PBE0-D3(BJ)//ωB97X-D3(BJ) gives the gas-phase dissociative ionization e⁻ + TiCl3(NHtBu) → TiCl2(NHtBu) + Cl⁺ + 2 e⁻ (remark: not checked against measurements) a thermochemical threshold energy at 0 K of 17.03 eV.

r²SCAN-D4//ωB97X-D3(BJ) gives the gas-phase ion-pair formation e⁻ + SiMe2(tBu) → SiMe(tBu)⁺ + CH3⁻ + e⁻ (remark: not checked against measurements) a thermochemical threshold energy at 0 K of 10.05 eV.

r²SCAN-D4//ωB97X-D3(BJ) predicts that the gas-phase ion-pair formation e⁻ + BI2 → BI⁺ + I⁻ + e⁻ (remark: not checked against measurements) has a thermochemical threshold energy at 0 K of 8.44 eV.

B2GP-PLYP-D3(BJ)//ωB97X-D3(BJ) gives the gas-phase dissociative ionization e⁻ + GeCl3(OPh) → GeCl3 + OPh⁺ + 2 e⁻ (remark: not checked against measurements) a thermochemical threshold energy at 0 K of 11.50 eV.

r²SCAN-D4//ωB97X-D3(BJ) gives the gas-phase dissociative ionization e⁻ + MoCl3(OiPr) → MoCl2(OiPr) + Cl⁺ + 2 e⁻ (remark: not checked against measurements) a thermochemical threshold energy at 0 K of 16.66 eV.

B2GP-PLYP-D3(BJ)//ωB97X-D3(BJ) predicts that the TiCl3⁺ + SiCl3 + 2e⁻ channel in electron ionization of gas-phase Ti(SiCl3)Cl3 (remark: not checked against measurements) has a thermochemical threshold energy at 0 K of 10.76 eV.

ωB97M-V//ωB97X-D3(BJ) gives the F⁻ + ZrF3(AsH3)⁺ ion-pair channel of gas-phase ZrF4(AsH3) under electron impact (remark: not checked against measurements) a thermochemical threshold energy at 0 K of 9.64 eV.

B2GP-PLYP-D3(BJ)//ωB97X-D3(BJ) predicts that the gas-phase dissociative electron attachment e⁻ + ZrF4(NMe3) → ZrF4⁻ + NMe3 (remark: not checked against measurements) has a thermochemical threshold energy at 0 K of 0.70 eV.

r²SCAN-D4//ωB97X-D3(BJ) predicts that the F⁻ + WF2(NH2)⁺ ion-pair channel of gas-phase WF3(NH2) under electron impact (remark: not checked against measurements; a ground state's spin is unsure) has a thermochemical threshold energy at 0 K of 9.64 eV.

B2GP-PLYP-D3(BJ)//ωB97X-D3(BJ) gives the gas-phase ion-pair formation e⁻ + Ge(OEt)3 → Ge(OEt)2⁻ + OEt⁺ (rearranged) + e⁻ (remark: not checked against measurements) a thermochemical threshold energy at 0 K of 7.61 eV.

CCSD(T)//ωB97X-D3(BJ) gives the Cl⁻ + NbO2⁺ ion-pair channel of gas-phase NbO2Cl under electron impact (remark: not checked against measurements; some of this molecule's thresholds have a large triples correction) a thermochemical threshold energy at 0 K of 8.94 eV.

B2GP-PLYP-D3(BJ)//ωB97X-D3(BJ) gives the electron-induced ion-pair dissociation of gaseous ZrCl4(OH2) into H2O⁺ and ZrCl4⁻ (remark: not checked against measurements) a thermochemical threshold energy at 0 K of 11.58 eV.